Calculated properties

r2SCAN+rVV10 run on BH3 adsorbed on TiN(111), with a full layer of NH in the places of the next N, coverage 1.08 per nm², intact (remark: an idealized termination; a bond of the surface opens) finished: d_min(B_ads-N_surf) = 1.56 Å, largest change in boron-hydrogen bond length on adsorption = 0.053 Å